{"formula": "the gas-phase dissociative ionization e⁻ + AuCl(PH3) → AuCl⁺ + PH3 + 2 e⁻", "xc": "r2SCAN-D4//ωB97X-D3(BJ)", "remark": "not checked against measurements", "thermochemical threshold at 0 K [eV]": 12.87}
{"formula": "Th at the coincidence interface of Ir(111) with two sheets of graphene", "case": "substituting on the most compressed Ir site, one solute atom per 0.83 nm², matched at 13:16 surface cells, rotated by 13.9°, graphene strained by -0.5% and -0.5%", "xc": "r2SCAN+rVV10", "remark": "not checked against measurements; an idealized interface, with no sites tried inside the graphene", "segregation energy relative to a substitutional site in bulk Ir (negative = favorable segregation) [eV]": -0.98}
{"formula": "hydroxylated ZrO2(-111) in the monoclinic phase, with 4.5 bridging OH/nm²", "case": "reaction O-H* + Ru(EtCp)2 → O-Ru(EtCp)* + EtCpH (Ru(EtCp)2 = bis(ethylcyclopentadienyl)ruthenium) at a full inhibitor layer of butylphosphonic acid (bound by BuPO3H2 + OH* → PC4H10O3* + H2O; 4.5 per nm²), less one molecule per cell,, 1.33 nm² slab cell, gas phase at 10 Pa", "xc": "transition-state theory on optB88-vdW//r2SCAN+rVV10", "remark": "not checked against measurements; from a constrained structure, not a true saddle; the reference layer relaxed to a lower form; with estimated vibrations", "base-10 logarithm of the unimolecular rate constant from the adsorbed state in s⁻¹ at 250 °C": -38.9}
{"formula": "NH3 adsorbed on fluorinated monoclinic HfO2(-111), with 18.3 F per nm²", "case": "coverage 0.76 per nm², intact", "xc": "RPBE-D3//r2SCAN+rVV10", "remark": "not checked against measurements; the surface is metastable, as it has a lower form; a bond of the surface opens", "adsorption energy E_ads (negative = exothermic) [eV]": -1.08}
{"formula": "amorphous InGaZnO_x (In/Ga/Zn molar ratio 3/1/2)", "case": "In atom (neighbours O at 2.11, 2.14, 2.15, 2.18 and 2.20 Å; nearest metal In at 3.13 Å; 2.02 Å from the defect) at an O vacancy (charge +1; the missing O was bonded to 3 In; nearest metals In at 2.0 Å, In at 2.0 Å, In at 2.2 Å, Ga at 3.5 Å and Zn at 3.7 Å)", "xc": "LAK on r2SCAN geometries", "remark": "a learned potential made the glass; this form is never the stable one in HSE06", "s-projected atomic spin population (PAW sphere) [electrons]": 0.026, "p-electron spin moment of the atom within its PAW sphere [electrons]": 0.027, "d-orbital spin population in the atom's PAW sphere [electrons]": 0.010}
{"formula": "asymmetric 19.1° tilt grain boundary about [0001], (2 -3 1 0)/(1 -1 0 0) in hcp Ru", "xc": "RPBE", "remark": "not checked against measurements", "E_GB [J/m^2]": 1.84}
{"formula": "a Ga dangling bond (backed by two As and one O) with added Cl near the interface of Al2O3 on Ga-terminated GaAs(001)", "case": "0.5 Å into the GaAs from interface 2, the lower cation-terminated (001) face of GaAs against Al2O3", "xc": "r2SCAN", "remark": "one site in one model; the site was built around H, so may be tight; a lower structure may be missing; not checked against measurements", "energy required to remove the Cl atom to a free neutral atom at fixed defect charge 0 [eV]": 3.82, "energy released on binding a free Cl atom when E_F lies at the top of the GaAs valence band [eV]": 3.28, "Cl removal energy referenced to the free atom at E_F = (E_c + E_v)/2 of GaAs (positive if bound) [eV]": 3.71, "binding energy with respect to free atomic chlorine for a Fermi level at the GaAs conduction-band edge (positive means favourable) [eV]": 3.78}
{"formula": "electron-impact ion-pair formation from gas-phase InFI giving InF⁺ and I⁻", "xc": "PBE0-D3(BJ)//ωB97X-D3(BJ)", "remark": "not checked against measurements", "thermochemical threshold at 0 K [eV]": 7.80}
{"formula": "Gd-doped zinc-blende Ga0.75Sc0.25N (8.33% of cations replaced)", "case": "σ = 0, single SQS configuration, Ga32Sc12Gd4N48", "xc": "PBEsol", "remark": "the same calculation in HSE06 missed its lab check; 4f levels left out", "theoretical electronic band gap (counting any defect levels) [eV]": 2.11}
{"formula": "amorphous InGaZnO_x (In/Ga/Zn molar ratio 1/1/2)", "case": "metal with a share of the trapped electrons at interstitial H (charge -1; with two electrons trapped on metals)", "xc": "LAK ΔSCF on r2SCAN geometries", "remark": "not checked against measurements; a learned potential made the glass; without the cell's charged background, about 0.2 eV higher per unit of positive charge; some sites may ionize in a larger cell; some sites aren't minima in HSE06; most sites include a lasting rearrangement of the glass; most sites are probably less stable than at charge +1", "In 3d XPS binding-energy shift from the element's average in the defect-free film (mean over 20 In-occupied sites) [eV]": -0.46, "lowest shift in In 3d core-electron binding energy (ΔCEBE) among 20 indium sites, measured from the indium mean in the defect-free film [eV]": -1.07, "E_b(In 3d, highest of 20 In sites) − E_b(In 3d, defect-free film mean) [eV]": 0.02, "mean In 3d core-level binding-energy shift over the 8 sites bonded to 3 O (relative to the In mean in the defect-free film) [eV]": -0.43, "mean In 3d core-level binding-energy shift over the 9 sites bonded to 4 O (relative to the In mean in the defect-free film) [eV]": -0.50, "mean In 3d core-level binding-energy shift over the 3 sites bonded to 5 O (relative to the In mean in the defect-free film) [eV]": -0.41}
{"formula": "SiMe3(OMe) adsorbed on amorphous SiO2 with 4.1 OH per nm²", "case": "coverage 0.69 per nm², intact", "xc": "r2SCAN+rVV10", "remark": "one small patch, and a learned potential made the glass; the surface is metastable, as it has a lower form", "shortest H-bond distance r(H···O), surface-donated [Å]": 1.72, "largest adsorption-induced change in Si-O bond length [Å]": 0.040, "largest adsorption-induced change in C-O bond length [Å]": 0.019}
{"formula": "bare, unpassivated amorphous InGaZnO4", "case": "C atom (in C2H5; bonded to 2 H and C, and to In of the surface) of reacted ZnEt2 (split into C2H5Zn (on O) and C2H5 (on In)), coverage = 0.86/nm2", "xc": "r2SCAN ΔSCF on r2SCAN+rVV10 geometries", "remark": "its lab check passed, but had no case like this; one small patch, and a learned potential made the glass; other products may be lower", "C 1s XPS binding energy referred to the vacuum level of the surface before adsorption and calibrated to a single measured peak [eV]": 289.81}
{"formula": "HfCl4 on clean tetragonal SrTiO3(001) with an outermost TiO2 layer", "case": "associative (non-dissociative) adsorption at 0.83 nm⁻²", "xc": "RPBE-D3//r2SCAN+rVV10", "remark": "not checked against measurements; the real surface's reconstruction is left out", "adsorption energy E_ads (negative = exothermic) [eV]": -3.98}
{"formula": "a regular Ga-O bond near the interface of amorphous Al2O3 on amorphous In3GaZn2O8", "case": "0.4 Å into the amorphous Al2O3 from interface 1, total charge 0, reaction: Ga-O + HF → Ga-F + H-O", "xc": "RPBE", "remark": "one path at one site in one model; the end is hardly a minimum; no saddle lies above both ends; not checked against measurements", "backward barrier [eV]": 0.00}
{"formula": "polar orthorhombic Hf0.5Zr0.5O2 (space group 29) with cation-site Ca at 3.12% and compensating O vacancies on 1.56% of the O sublattice", "case": "(001) layer biaxially strained by -3%, one Zr16Hf15CaO63 quasirandom cell, no configurational averaging", "xc": "r2SCAN+rVV10", "mass density [g/cm3]": 8.315, "effective polar phonon wavenumber [1/cm]": 326}
{"formula": "splitting of surface-bound SiCl3N(CH3)2 into surface-bound N(CH3)2 and SiCl3 on the Si-terminated (210) face of TiSi (b shortest, a longest)", "xc": "harmonic transition-state theory on r2SCAN+rVV10//rev-vdW-DF2", "remark": "the same calculation in rev-vdW-DF2 missed its lab check on barriers; only an estimate, as no saddle converged", "log10 of the forward rate coefficient in s⁻¹ at 200 °C": 1.0, "log10 of the forward rate coefficient in s⁻¹ at 300 °C": 2.9, "log10 of the forward rate coefficient in s⁻¹ at 400 °C": 4.2, "log10 of the site-normalized backward rate constant in s⁻¹ at unit coverages, 300 °C": -3.6, "common logarithm of the reaction probability per molecule striking the surface from the gas at 300 °C": -7.0}
{"formula": "the aqueous cleavage of the Ge-Si bond of Ge(SiH3)(OH)2-SiH3 (a cluster model of SiGe) by NH3", "case": "3 further explicit waters, etchant at 1 mol/L, direct path with no adduct", "xc": "ωB97M-V/C-PCM//B3LYP-D4", "remark": "this method missed its lab check; ωB97M-V's barriers for Ge and SiGe are far above those from measured etch rates", "largest free energy barrier at 25 °C measured from the reactants or any preceding minimum [kJ/mol]": 145.2, "log10 of the Eyring rate constant per bond (s⁻¹) at 25 °C and 1 M etchant": -12.6}
{"formula": "Mo-substitutional Sb in freestanding ML 2H-MoS2", "xc": "HSE06", "remark": "such sites, shapes and spins missed their lab check", "distance from Sb to the nearest S atom, charge state q = -1 [Å]": 2.50, "Bader partial charge on the Sb atom, cell charge -1 [e]": 1.68}
{"formula": "Zr–La pair (neutral atoms, isolated)", "case": "lowest electronic state found, unrestricted calculation", "xc": "scalar-relativistic r2SCAN", "spin-squared expectation value ⟨S²⟩ at 1.4 Å": 3.76, "spin-squared expectation value ⟨S²⟩ at 1.5 Å": 3.76, "spin-squared expectation value ⟨S²⟩ at 1.6 Å": 3.76, "spin-squared expectation value ⟨S²⟩ at 1.8 Å": 0.76, "spin-squared expectation value ⟨S²⟩ at 2 Å": 0.76, "spin-squared expectation value ⟨S²⟩ at 2.2 Å": 1.11}
{"formula": "reaction SiH2Br(g) + e⁻ → SiH2(g) + Br⁻(g)", "xc": "CCSD(T)//ωB97X-D3(BJ)", "remark": "not checked against measurements", "thermochemical threshold at 0 K [eV]": -0.33}
{"formula": "gaseous tetrakis(diethylamido)zirconium (Zr(NEt2)4)", "case": "C atom (bonded to 3 H and C; one of 8 alike), molecule in vacuo", "xc": "HSE06 ΔSCF on r2SCAN+rVV10 geometries", "remark": "its lab check passed, but lacked some of these elements", "vacuum-referenced C 1s core-level binding energy calibrated against one experimental peak [eV]": 289.97, "C 1s XPS peak shift in binding energy, referenced to C with 4 bonded H neighbours in CH4 vapour [eV]": -0.87}
{"formula": "zinc-blende SiGe", "sg": "F-43m", "case": "P on Ge's site next to a vacancy of Si, an ordered alloy, charge -2, spin 1/2, about Cs symmetry, nucleus: Ge with 3 Si at 2.42 to 2.47 Å, with the most spin, mean of 2 alike", "xc": "DD-PBE0 on HSE06 geometries", "N↑ − N↓ in the atom's Voronoi cell [electrons]": 0.180}
{"formula": "amorphous HfO2 film on amorphous InGaZn4O7", "case": "O vacancy with added NH (charge 0; 1.2 Å into the amorphous InGaZn4O7 from the interface; nearest its centre are H at 0.5 Å, N at 0.5 Å and Ga at 2.0 Å) in a stack", "xc": "PBEsol on HSE06 geometries", "remark": "atoms' shifts narrowly missed their lab check; one small model of the interface", "defect-induced O 1s BE shift without final-state effects (mean of 2 atoms 2.9 Å from the defect center, lower signed value of the 2 site types there) [eV]": -0.07, "defect-induced O 1s XPS binding energy shift in the initial-state approximation for the one atom of the higher-valued of 2 types located 2.9 Å from the center of the defect [eV]": -0.02, "defect-induced initial-state O 1s binding-energy shift averaged over 2 atoms 3.2 Å from the defect center [eV]": 0.01, "defect-induced Zn 2p core-level binding-energy shift without final-state effects, for an individual atom 3.3 Å from the defect centre [eV]": 0.04, "defect-induced O 1s BE shift without final-state effects (mean of 2 atoms 3.5 Å from the defect center, lower signed value of the 2 site types there) [eV]": 0.00, "defect-induced O 1s XPS binding energy shift in the initial-state approximation for the one atom of the higher-valued of 2 types located 3.5 Å from the center of the defect [eV]": 0.10}
{"formula": "gaseous MoBr4", "case": "name: molybdenum tetrabromide", "xc": "CCSD(T)//ωB97X-D3(BJ)", "remark": "not checked against measurements", "vertical ionization potential [eV]": 8.39, "adiabatic ionization energy [eV]": 8.39, "vertical EA [eV]": 2.19, "adiabatic electron affinity (AEA) [eV]": 2.91, "anion VDE [eV]": 3.40}